First-principles data

| Crystal | Symmetry | System | Method | Remark | Result |
|---|---|---|---|---|---|
| a single Ni adatom on monolayer 1T-ZrS2 | - | - | PBEsol | the same calculation in r2SCAN+rVV10 missed its lab check on barriers | surface migration energy by the hopping mechanism, easiest direction 1.187 eV |
| free-standing HfO₂ slab (parent phase: polar orthorhombic Pca21, orientation: (100), cation layers: 6) | - | polarization along c, NH₃ adsorbed on both sides, 1 per side per 25 Å² surface cell | LDA on r2SCAN+rVV10 geometries | not checked against measurements; the bare film is only metastable | E_ads per NH₃ on the clean slab (negative if exothermic) -1.745 eV |
| amorphous In-Zn-O with In:Zn = 1:5 | - | O atom (bonded to 2 In and 2 Zn; 3.27 Å from the defect) at an O vacancy (charge 0; the missing O was bonded to 2 In and 2 Zn; nearest metals In at 1.5 Å, Zn at 2.0 Å, In at 2.5 Å, Zn at 2.5 Å and Zn at 3.3 Å) | HSE06 on r2SCAN geometries | such values missed their lab check; a learned potential made the glass; includes a lasting rearrangement of the glass | C_Q(¹⁷O) 3.49 MHz |
| gaseous LiF | - | name: lithium fluoride | binary-encounter-Bethe (BEB) theory on G0W0 levels//ωB97X-D3(BJ) | not checked against measurements | rate coefficient for ionization by electron impact (Maxwell–Boltzmann distribution, k_BT_e = 2 eV) 7.3e-17 m³/s; rate coefficient for ionization by electron impact (Maxwell–Boltzmann distribution, k_BT_e = 3 eV) 6.6e-16 m³/s; rate coefficient for ionization by electron impact (Maxwell–Boltzmann distribution, k_BT_e = 5 eV) 4.4e-15 m³/s; rate coefficient for ionization by electron impact (Maxwell–Boltzmann distribution, k_BT_e = 10 eV) 2.2e-14 m³/s |
| the reaction CCO* → C2* + O* on Mo(321) precovered with 18.9 O per nm² | - | 1.11 nm² cell | r2SCAN+rVV10//rev-vdW-DF2 | the same calculation in rev-vdW-DF2 missed its lab check on clean surfaces' barriers; the layer has a lower arrangement that the search missed; the barrier may be too high, as the path starts above the reactants' lowest state; the surface itself rearranges; counts from the reactant's rearranged layer; the top may be too high, as its layer is in a higher form than the reactant's; may include a further rebuilding of the surface | ΔE_TS relative to the clean surface (gas-phase reference for both) 6.51 eV |
| Br loss from SiBr₄* to give SiBr₃* and Br* on the Si-terminated (110) facet of Mo₃Si already carrying 11.8 Si adatoms per nm² | - | lateral cell area: 1.35 nm² | RPBE//rev-vdW-DF2 | the saddle is mainly another motion than the bond's breaking; the reactant is unbound in this method, so this means little | reaction barrier measured from the adsorbed reactant 0.47 eV |
| ZrSiO4 | I41/amd | P on Si's site, charge -1, Cs symmetry | RPBE at r2SCAN's lattice | - | average P–O bond length over 3 bonds to the defect P 1.593 angstrom |
| interstitial hydrogen in amorphous indium silicon oxide (In:Si = 5:1) | - | - | DD-PBE0 | a learned potential made the glass; not checked against measurements; in r2SCAN it would probably ionise first at some sites | standard deviation of the easiest single hop's barrier height over sites, for H hopping from metal to metal in charge state -1 0.23 eV |
| m-ZrO₂ | - | Nb–Ga complex (Nb_Zr–Ga_Zr), charge -1, spin 1/2, about C1 symmetry, nucleus: Nb with 7 O at 1.99 to 2.28 Å, part of the defect and with the most spin | PBEsol on HSE06 geometries | transition-metal guests' couplings missed their lab check; the orbital term is left out, and may be large | anisotropic hyperfine constant b of ⁹³Nb (A∥ = a + 2b) 92.7 MHz |
| gaseous IrCp(CO)(SMe2) | - | name: carbonyl(cyclopentadienyl)(dimethyl sulfide)iridium | G0W0@ωB97X-D3(BJ)//ωB97X-D3(BJ) | not checked against measurements | IE of occupied level 1, numbered from the top with degenerate levels merged 6.5 eV; IE of occupied level 2, numbered from the top with degenerate levels merged 7.4 eV; IE of occupied level 3, numbered from the top with degenerate levels merged 8.1 eV; IE of occupied level 4, numbered from the top with degenerate levels merged 8.6 eV; IE of occupied level 5, numbered from the top with degenerate levels merged 9.1 eV; IE of occupied level 6, numbered from the top with degenerate levels merged 10.0 eV |
| β-Ga₂O₃ | C2/m | C–Be complex (C_O–Be_Ga), charge +1, at a 4-fold site of Ga, 4-fold site of Ga and a 3-fold site of O, C1 symmetry, local vibrational mode: the 3rd highest of 3, shared by the defect's Be and C | r2SCAN | its lab check passed, but had no case like this | harmonic frequency ω 1011 cm^-1; ω_harm (¹²C → ¹³C at the defect's C) 1003 cm^-1; harmonic vibrational frequency with ¹⁸O substituted for ¹⁶O at an O site 1.55 Å from the defect Be atom 1004 cm^-1 |
| P solute at the CSL-matched Mo(110)‖Ti(0001) interface | - | one solute atom per 1.05 nm², with Ti strained 1.4% and -0.6% to fit a 15:14 surface-cell match at 0.4° rotation | PBEsol | not checked against measurements; an idealized interface, with no sites tried inside the Ti; the partner has distorted | solute binding energy at the most stable site relative to a substitutional site in bulk Mo, negative if bound -2.69 eV |
| (100)-oriented LiF surface | - | ligand transfer F* + Ga(CH3)3 → CH3* + GaF(CH3)2, which hands CH3 to a top Li atom (originally bonded to 5 F), A = 1.18 nm² per surface cell | RPBE//r2SCAN+rVV10 | r2SCAN+rVV10 missed its lab check on barriers; no saddle was found; the ligand ends on another atom | intrinsic activation energy (relative to the adsorbed reactant) 2.01 eV |
| regular silicon-silicon bond near the interface of SiO₂ with (001) silicon (structural model 2) | - | 1.9 Å into the Si from interface 1, total charge 0, reaction: Si-Si + NH3 → Si-NH2 + H-Si | HISS | one path at one site in one model; an end point may not be fully relaxed; more than one step, with one saddle converged; not checked against measurements | activation energy of the reverse reaction 2.17 eV |
| amorphous In-Ga-Zn-O (In:Ga:Zn = 1:3:6) | - | Zn atom (with a share of the trapped electrons; neighbours O at 1.94, 1.95 and 2.01 Å; nearest metal In at 2.56 Å; 3.58 Å from the defect) at interstitial H (charge -1; as a hydroxyl; nearest metals Zn at 2.3 Å, Zn at 2.4 Å, Ga at 2.6 Å, Zn at 2.6 Å and In at 3.0 Å) | r2SCAN | not checked against measurements; a learned potential made the glass; metals trap two of the electrons, and in HSE06 such forms are almost never as stable as charge +1; includes a lasting rearrangement of the glass; without the cell's charged background, about 0.2 eV higher per unit of positive charge; with the core hole its sign may differ | initial-state Zn 1s core-level shift (CLS) from the mean Zn binding energy in the defect-free film 0.36 eV; initial-state zinc 1s core-electron binding energy minus that of the same atom without the defect 0.39 eV |
| gaseous BF3(NHMe2) | - | name: (dimethylamine)trifluoroboron | binary-encounter-Bethe (BEB) theory on G0W0 levels//ωB97X-D3(BJ) | not checked against measurements | electron energy at the ionization cross section maximum 96 eV |